Simulation summary

With HSE12, we obtain for the point defect Li_Mg (next to 1 Au, 8 Mg and 3 Pt) in Au2Pt2Mg7 (space group Imm2, #44) (x_Li = 7.14%) a N(E) within ~0.4 eV of E_F of 0.270 states/eV per atom.
With r2SCAN+SOC, we obtain for the neutral point defect V_Sc in RuSc2MgC (space group P4/mmm, #123) (30 atoms/cell) a N(E) within ~0.4 eV of E_F of 0.417 states/eV per atom.
Calculations on a (100) slab of BiSO (space group I4/mmm, #139) (7.8-Å-thick slab) with r2SCAN+D3(BJ)-ATM yield an ionization potential (IP) of 4.72 eV.
Calculations on MgAl2Se4 (space group I-42m) with r2SCAN meta-GGA yield an elastic tensor component C33 of 54.86 GPa, an elastic tensor component C44 of 23.29 GPa and a Poisson's ratio from the Hill-averaged bulk and shear moduli of 0.285.
With DFT (PBEsol), we obtain for LaFe2AsN (space group Cmcm) a K_0 of 170 GPa.
Calculations on Ti2IrRhCo2Al2 (space group P-4m2) with DFT (PBEsol) yield a unit-cell parameter a of 4.199 angstrom and a length of lattice vector c of 5.936 angstrom.
Calculations on the neutral point defect Sb_As in In4PAs2Sb (space group P-42m, #111) (32 atoms/cell) with r2SCAN meta-GGA yield a mean outward NN displacement Δr around the defect of 0.135 angstrom and a max. displacement of host atoms of 0.135 angstrom.
Calculations on the point defect Hf_Zr in VZrB4 (space group P6/mmm, #191) (sublattice concentration 1/4) with DFT (PBEsol) yield a reflectance at 589 nm of 48.46 %, a refractive index n (λ = 589 nm) of 2.608, a refractive index n (λ = 193 nm) of 2.139 and an extinction coefficient k at 193 nm of 1.537.
Calculations on the neutral point defect Ge_Al (site 3 of 3) in Al5Ge (space group Cmmm, #65) (36 atoms/cell) with DFT-LDA yield a N(E) within ~0.4 eV of E_F of 0.404 states/eV per atom.
Calculations on a (110) slab of ZnRh2Ge (space group Fm-3m, #225) (4.2-Å-thick slab) with optB88-vdW yield a vacuum work function of 4.99 eV.
Calculations on a (110) slab of Zn3Cu2Ta (space group P4/mmm, #123) (4.0-Å-thick slab) with DFT (PBEsol) yield a surface energy γ of 1.69 J/m².
With PET-OMat-S (machine-learned potential), we obtain for Pb2MgSSe2 (space group Imm2, #44) a ΔE_f of -0.75 eV per atom.
With DFT (PBEsol), we obtain for the (101) surface of TiCuSn4 (space group P4/mcc) (6.3 Å film) a N(E) within ~0.2 eV of E_F of 0.681 states/eV per atom.
With HSE12s, we obtain for RhMgSi2 (space group Cmcm, #63) a calculated band gap of 0.00 eV.
Calculations on the point defect In_Ti in ordered Zr0.5Ti0.5Te2 (space group P2/m, #10) (sublattice concentration 1/4) with r2SCAN-L (remark: doubtful: it includes the strain energy of another functional's geometry) yield a ΔE_sub of 1.94 eV.
With DFT-LDA, we obtain for YMn2B2 (space group I4/mmm) a magnetic moment of 0.30 μB/atom.
With DFT (PBEsol), we obtain for the point defect Pd_Ru in B2 ruthenium aluminide (space group Pm-3m, #221) (sublattice concentration 1/16) a N(E) within ~0.4 eV of E_F of 0.720 states/eV per atom.
Calculations on Zn substituting for In in La4InTe3 (space group I4/mmm) (1 in 4) with HSE06 hybrid DFT yield a N(E) within ~0.4 eV of E_F of 0.379 states/eV per atom.
With SevenNet-l3i5+D3(BJ) (machine-learned potential), we obtain for In4Au3AgO8 (space group R-3m, #166) an isotropic shear modulus μ (Hill approximation) of 31.49 GPa, a VRH Young's modulus of 87.20 GPa, an elastic tensor component C11 of 158.6 GPa, an elastic tensor component C12 of 81.95 GPa, an elastic tensor component C13 of 106.9 GPa and an elastic tensor component C33 of 288.0 GPa.
With PET-MAD-S 1.6 (machine-learned potential), we obtain for Sn3HfS8 (space group R-3m, #166) an average volume per atom of 23.6 Å³ per atom.
With SOGGA, we obtain for Al substituting for Sn in a sheet of SnAt2 (1 in 12) an EA of 4.06 eV.
Calculations on the neutral point defect V_Mo (site 4 of 5) in Mo10Ta (space group C2/m, #12) (33 atoms/cell) with r2SCAN meta-GGA yield a mean outward NN displacement Δr around the defect of -0.027 angstrom and a max. displacement of host atoms of 0.083 angstrom.
Calculations on a (001) slab of NiMnGe (space group Pnma, #62) (3.5-Å-thick slab) with r2SCAN meta-GGA yield a magnetic moment of 1.46 μB/atom.
Calculations on a neutral Ag interstitial in Sr3NiAg (space group P-1) (30-atom cell, from the pure elements) with PET-OMat-S (machine-learned potential) yield a ΔE_f of 0.08 eV.